[SevenNet-0 (machine-learned potential)] Ge1 Ni1 Pd1 Si1 (Pmn21), (100) surface plane, 5.1 Å film: surface energy γ = 0.91 J m⁻²
[revPBE] Ge1 Si5 (I-4m2), neutral Si-site vacancy (site 1 of 3), 30-atom cell: calculated largest gap near EF = 0.317 eV, calculated highest occupied to lowest unoccupied eigenvalue gap = 0.000 eV
[GGA-PBEsol] CaMnZn2 (P4/nmm), (100) surface, 4.0 Å film: surface energy γ = 0.85 J m⁻²
[GGA-PBE] GaAs, (110) film, about 10 Å thick, with Sb for the outermost As: ionization potential (IP) = 4.45 eV